According to transition-state theory on PBEsol with r2SCAN+rVV10's prefactor, a single Au adatom at a close-packed step of Cu(100) (remark: the same calculation in r2SCAN+rVV10 missed its lab check on barriers) has a rate constant k(25 °C) per path for descent of the step by hopping of 0.023 s⁻¹, a rate constant k(100 °C) per path for descent of the step by hopping of 14 s⁻¹, a rate constant k(250 °C) per path for descent of the step by hopping of 23000 s⁻¹ and a rate constant k(400 °C) per path for descent of the step by hopping of 1.3e+06 s⁻¹.